Simulation summary

| Compound | Symmetry | Functional | Remark | ΔH_mix relative to ZnGa2Po4 (Fmm2) and ZnGa2Te4 (Fmm2) [meV atom⁻¹] |
|---|---|---|---|---|
| ZnGa2PoTe3 | Cm | HSE06 | doubtful: it includes the strain energy of another functional's geometry | 0.213 |